Calculated properties

YFeNiSi<sub>2</sub> in I-4m2 | r²SCAN | heat of formation -0.7 eV atom⁻¹
Tl<sub>2</sub>SeBr<sub>2</sub>Cl<sub>4</sub> in I4/m | r2SCAN+rVV10 | heat of formation -0.8 eV atom⁻¹
La2PdCu2 in C2/m | r²SCAN | heat of formation -0.4 eV atom⁻¹
monoclinic VPbCsBr₆ in C2, #5 | r2SCAN+U+rVV10 | heat of formation -1.2 eV atom⁻¹
La<sub>8</sub>Sb<sub>5</sub>As in I-4 | r2SCAN+rVV10 | heat of formation -1.4 eV atom⁻¹
Mg2FeRh4Ge in P4/mmm | r²SCAN | heat of formation -0.5 eV atom⁻¹
CsBeBr<sub>3</sub> in C2/m | r2SCAN+rVV10 | heat of formation -1.6 eV atom⁻¹
Sn<sub>4</sub>Bi in P2<sub>1</sub>/c | r2SCAN+rVV10 | heat of formation 0.1 eV atom⁻¹